Calculated properties

m-HfO₂, Br_O defect, charge +2, spin 1/2, on the O site with 3 Hf at a mean 2.08 Å, about C1 symmetry, nucleus: O with 4 Hf at 2.17 to 2.28 Å, 4.89 Å from the atom with the most spin; r2SCAN on HSE06 geometries (remark: this charge is never the stable one; in a test radical the isotropic part was over 25% off the all-electron value); isotropic ¹⁷O hyperfine constant A_iso -9.11 MHz; ¹⁷O dipolar hyperfine coupling T (A∥ = a_iso + 2T) -5.29 MHz
OH-terminated α-cristobalite SiO₂(101) with 4.9 OH nm⁻² as single silanols, reaction Ta-O-H* + SiH(NMe2)3 → Ta-O-SiH(NMe2)2* + HNMe2 (next cycle's ligand exchange; following O-H* + TaCl5 → O-TaCl4* + HCl and then O-TaCl4* + H2O → O-TaCl3(OH)* + HCl and then O-TaCl3(OH)* + H2O → O-TaCl2(OH)2* + HCl and then O-TaCl2(OH)2* + H2O → O-TaCl(OH)3* + HCl and then O-TaCl(OH)3* + H2O → O-Ta(OH)4* + HCl; the grafted Ta is bonded to one O and one OH of the surface), 1.63 nm² cell; HSE06-D3(BJ)//r2SCAN+rVV10 with a ωB97M-V cluster correction (remark: r2SCAN+rVV10 missed its lab check on barriers; a barrierless path may exist; a higher saddle may lie on the way; the saddle covers only a later part of the step; the saddle covers only part of the step); reverse barrier height measured from the adsorbed product state 0.56 eV